First-principles data

Mg2O6SiSn (R3, rhombohedral) by LDA -> B_0 181 GPa